Computed values

According to r²SCAN+rVV10, La₆Ag₂ON in P2₁/c, no. 14 has a La 5d partial density of states at the Fermi level per eV per La atom of 0.88, a La 4f partial density of states at the Fermi level per eV per La atom of 0.071, an Ag 4d partial density of states at the Fermi level per eV per Ag atom of 0.090, an O 2p partial density of states at the Fermi level per eV per O atom of 0.022 and a N 2p partial density of states at the Fermi level per eV per N atom of 0.044. At the r2SCAN meta-GGA level, RhAl₂ in I4/mmm, no. 139 shows an atomic volume of 14.0 Å³/atom. According to r2SCAN meta-GGA, Pd3ZnSb8 in R-3 has a reflectance (λ = 450 nm) of 64 %, a reflectance (λ = 550 nm) of 62 %, a reflectance (λ = 633 nm) of 61 % and a reflectance (λ = 650 nm) of 60 %. At the r²SCAN+rVV10 shifted to the HSE06 gap level, Tl₂Ca₂US₆ in C2/m, no. 12 shows a long-wavelength refractive index of 2.44, an electronic contribution to the dielectric constant of 5.97, a n at 589 nm of 2.66, a long-wavelength birefringence of 0.122, a birefringence (λ = 589 nm) of 0.168 and an optical absorption edge at 1 μm⁻¹ (direct transitions only) of 2.65 eV. At the HSE06 hybrid DFT level, PuMgBe₂H₈ in P-3, no. 147 shows a calculated min. direct gap of 0.44 eV. At the r2SCAN meta-GGA level, BaSrCuGe₂Si in Fmmm, no. 69 shows an absolute value of the nuclear quadrupole coupling constant of strontium of 6.16 MHz, a max. NQR freq. (Sr) of 0.976 MHz, a Cu-site V_zz of 6.21 ×10²¹ V/m², a Cu quadrupolar asymmetry parameter η_Q of 0.23, an absolute value of the nuclear quadrupole coupling constant of copper of 33.0 MHz and a max. NQR freq. (Cu) of 16.7 MHz. According to HSE06 hybrid DFT, LiIrF₅ in C2/c, no. 15 has a calculated band-gap energy of 2.31 eV. According to r2SCAN meta-GGA, Sr2ScIr4Ge3 in P-4m2 has a Sr 4d partial density of states at the Fermi level per eV per Sr atom of 0.40, a Sc 3d partial density of states at the Fermi level per eV per Sc atom of 0.46, an Ir 5d partial density of states at the Fermi level per eV per Ir atom of 0.33, a Ge 4s partial density of states at the Fermi level per eV per Ge atom of 0.049 and a Ge 4p partial density of states at the Fermi level per eV per Ge atom of 0.27.